Simulation summary

1. dimorphite (As4S3) (Pnma), +1% biaxial strain in the (001) plane: rev-vdW-DF2 effective mass of electrons 0.82 m_0
2. MnBAsO (Pmc2_1), under an applied pressure of 12 GPa: rMS-RPBEl total magnetic moment per atom 0.00 μB per atom
3. TiMoMgC (P63mc): DFT (r2SCAN) average volume per atom 14.7 Å³/atom
4. TaZn7 (Fm-3m), [111] axis strained by +3%, remaining dimensions unchanged: DFT (r2SCAN) computed E_g 0.00 eV
5. In3Al3P5Sb (P3m1): DFT (r2SCAN) enthalpy of formation -0.42 eV atom⁻¹
6. Y2Hf2Rh3 (R-3m): hybrid DFT (HSE06) (remark: doubtful: it includes the strain energy of another functional's geometry) enthalpy of formation -0.98 eV atom⁻¹
7. Ir3Cu7 (Cm): hybrid DFT (HSE06) (remark: doubtful: it includes the strain energy of another functional's geometry) enthalpy of formation 0.11 eV atom⁻¹
8. EuCoZn3 (Pm-3m): DFT (PBEsol) average volume per atom 18.8 Å³/atom